Calculated properties

| Compound | Space group | Case | Functional | Remark | Surface energy [J/m²] |
|---|---|---|---|---|---|
| ordered Mg0.5Zn0.5S(11-20) surface | P3m1, no. 156 | film thickness 3.9 Å | PBEsol+D3 | doubtful: it includes the strain energy of another functional's geometry | 0.61 |
| ordered GaP0.6As0.4(010) surface | Cm, no. 8 | film thickness 3.9 Å | MACE-MPA-0 (machine-learned potential) | - | 0.60 |
| Ca6ZnAl(100) surface | I4/mmm, no. 139 | film thickness 13.2 Å | WC | doubtful: it includes the strain energy of another functional's geometry | 0.77 |
| BaCuSF(100) surface | P4/nmm, no. 129 | film thickness 4.0 Å | GGA-PBEsol | - | 0.62 |